DFT results

Hf2Zn2GeSi (#31) was studied in r²SCAN, where its modulus of rigidity (G) equals 74 GPa and its elastic modulus (E) equals 188 GPa.

Within r²SCAN+rVV10, Cs5Cd4As2Te2I3 (P4/mmm) is found to have a modulus of rigidity (G) of 12 GPa and an elastic modulus (E) of 31 GPa.

VRu2Ir (#63) was studied in r²SCAN, where its largest atomic magnetic moment equals 0.53 Bohr magnetons, its magnetization equals 0.08 T, its abs(P(E_F)) equals 8 % and its energetic preference for ferromagnetism over the lowest-lying alternative ordering equals 12 meV per magnetic atom.

SrCu2GeSe4 (#23) was studied in r²SCAN+rVV10, where its calculated electronic band gap equals 0.00 eV.